Compound & Space group & System & Method & Remark & Result \\
\hline
InGaZnO4 & P2/m & phosphorus dopant on an oxygen site, cations ordered, O site, first shell of 2 Ga + 2 Zn with mean distance 2.03 Å, m_tot = 0 μB at q = +1 and 1 μB at q = 0, metastable (not lowest-energy) state at q = +1 & HSE & one charge is never the lowest (negative U); such energies were too low in their lab check & vertical photoionization energy (electron release from charge 0) 2.22 eV; vertical emission energy if radiative (hole capture at charge 0) 0.80 eV \\
neutral Se atom interacting with a neutral Y atom in vacuum & - & state: lowest found, energy reference: free atoms & scalar-relativistic LDA & not checked against measurements & interaction energy (1.3 Å apart) 47.71 eV; interaction energy (1.4 Å apart) 30.95 eV; interaction energy (1.5 Å apart) 19.32 eV; interaction energy (1.6 Å apart) 10.96 eV; interaction energy (1.8 Å apart) 0.907 eV; interaction energy (2 Å apart) -3.751 eV \\
CH3CHCH(a) → CH3CCH(a) + H(a) on the Ni(111) facet & - & - & harmonic transition-state theory on RPBE//rev-vdW-DF2 & - & log10 of the forward rate constant in s⁻¹ (200 °C) 9.3; log10 of the forward rate constant in s⁻¹ (300 °C) 9.9; log10 of the forward rate constant in s⁻¹ (400 °C) 10.3; log10 of the backward rate constant in s⁻¹ (300 °C, per site at unit coverages) 4.9 \\
Si(CH3)3–NHSiH3 + H2O (aqueous Si–N cleavage assisted by H3PO4, SiCN cluster model) & - & explicit solvation by 3 further H2O, 1 mol dm⁻³ etchant, associative mechanism as an alternative to the lowest route found & LC-ωPBE-D3(BJ)/SMD//B3LYP-D4 & this method missed its lab check; ωB97M-V's Si-N barriers are far below those from measured etch rates & Gibbs energy barrier at 25 °C (largest rise from the reactants or any minimum reached first) 50.0 kJ/mol \\